compound; symmetry; system; theory; remark; result; measured
BaCoPd4; P-6m2; (10-11) surface; PBEsol; -; surface energy 1.38 J/m2; -
MoCo3Ni3; P4mm; -; r²SCAN; the magnetic order is undecided; magnetization M 0.79 μB per atom; -
ZrCoRh2; P4/mmm; -; PBEsol; -; incompressibility 212 GPa; -
TaB6; P3m1; -; r²SCAN; -; magnetization M 0.00 μB per atom; -
Al4As2Se3; Imm2; -; r2SCAN+rVV10; -; cell volume per atom 24.0 Å3/atom; -
low-cristobalite AlPO4; C2221; -; r²SCAN; -; "calculated density 2.30 g/cc; decomposition energy ΔE_d (compound minus competing phases) 8 meV atom⁻¹; cohesion energy 5.91 eV atom⁻¹"; density = 2.28 g/cm³ (orthorhombic (pseudotetragonal), calculated from X-ray cell)
RuIrTaSe6; Pmn21; -; r2SCAN+rVV10; -; ΔE_f -0.64 eV atom⁻¹; -
Mn2Al4Si5O18; Cccm; -; r2SCAN+U; the magnetic order is undecided; magnetization M 0.00 μB per atom; -
Ca2SiO4; P-3m1; -; a fit to the RPA's screening (on r2SCAN's bands); -; inverse range of the dielectric screening 1.41 Å⁻¹; -
Fe2Co12P7; P-6; -; r²SCAN; -; "calculated density 7.48 g/cc; decomposition energy ΔE_d (compound minus competing phases) 56 meV atom⁻¹; cohesion energy 4.67 eV atom⁻¹; DOS at E_F 0.29 per eV per atom"; -
NiFe2O4; C2/m; -; r2SCANh; -; "largest local moment 3.95 Bohr magnetons; saturation magnetic polarisation J_s 0.32 T; energy gain of the FM state over the most stable alternative spin configuration -201 meV per magnetic atom"; "NiFe2O4 (inverse spinel, Fd-3m): ordered moment = 4.73 μB (for Fe, octahedral B site, neutron diffraction); NiFe2O4 (spinel, Fd-3m): saturation magnetisation = 0.34 T (293 K)"
CoPtBe2; Fm-3m; -; r²SCAN; -; "calculated density 11.24 g/cc; decomposition energy ΔE_d (compound minus competing phases) -50 meV atom⁻¹; cohesion energy 5.06 eV atom⁻¹; DOS at E_F 0.22 per eV per atom"; -
Sr5O3; I4/mmm; -; r²SCAN; -; "calculated density 4.15 g/cc; decomposition energy ΔE_d (compound minus competing phases) 143 meV atom⁻¹; cohesion energy 4.28 eV atom⁻¹; DOS at E_F 0.09 per eV per atom"; -
La2TiWS6; P1; -; r2SCAN+rVV10; -; "calculated density 5.58 g/cc; decomposition energy ΔE_d (compound minus competing phases) 54 meV atom⁻¹; cohesion energy 5.86 eV atom⁻¹; DOS at E_F 0.08 per eV per atom"; -
NdTi5Sb; R3m; ISPIN = 1; r²SCAN; -; "calculated density 5.64 g/cc; DOS at E_F 1.485 per eV per atom"; -
CoMo2F12; P-1; -; r2SCAN+U+rVV10; -; theoretical E_g (direct) 1.72 eV; -